Simulation summary

Formula; Space group; System; Method; Result
ZrTi3Si4; Cm; +1% uniaxial strain along [100]; r2SCAN+D3(BJ); "DOS near EF (about ±0.2 eV) 0.347 states/eV per atom; E_strain 0.783 meV per atom; applied uniaxial stress (σ > 0 for tension) 1.706 GPa"
Ni4Al; I4/m; -; HSE06; DOS near EF (about ±0.4 eV) 0.687 states/eV per atom
Mg3MoP4; Pmn2_1; +1% uniaxial strain along [100]; HSE06; mean atomic volume 23.6 A^3/atom
Mg2MnRuAl2; Cmmm; -; HSE06; "DOS near EF (about ±0.4 eV) 0.367 states/eV per atom; spin polarisation near the Fermi level -21.32 %; largest on-site spin moment 3.971 μ_B"
boron monoselenide; P-3m1; -; HSE06+D3; calculated minimum direct band gap 4.146 eV
ZrSn2S4Se2; P3m1; at 2 GPa; HSE06+D3(BJ); calculated minimum direct band gap 1.751 eV
La4SnGe3; Cm; -3% biaxial strain in the (010) plane; r2SCAN; "DOS near EF (about ±0.2 eV) 0.893 states/eV per atom; E_strain 23.48 meV per atom; direction-averaged in-plane stress σip (positive for tension) -4.315 GPa"
Mg4SeTe3; R3m; -2.4% biaxial strain in the (0001) plane, other dimensions held; G0W0+BSE; RI at 589 nm (incl. excitons) 2.408